When the 119Sn Mössbauer spectrum of SrCaSn (space group Pnma) is calculated with r2SCAN, the isomer shift against CaSnO3 or SnO2 (Sn) is 1.79 mm/s, the quadrupole splitting (Sn) is 0.20 mm/s, the field gradient Vzz (Sn) is -2.16 ×10²¹ V/m² and the field gradient's asymmetry (Sn) is 0.97. We ran r2SCAN on ScRhP (space group P2₁/m) and found that its plasma frequency is 2.77 eV, its rms Fermi velocity is 2.92 ×10⁵ m/s, its resistivity times mean free path is 20.0 ×10⁻¹⁶ Ω m², its lowest plasma frequency is 1.50 eV, its highest plasma frequency is 4.23 eV and its resistivity times mean free path along best axis is 9.16 ×10⁻¹⁶ Ω m².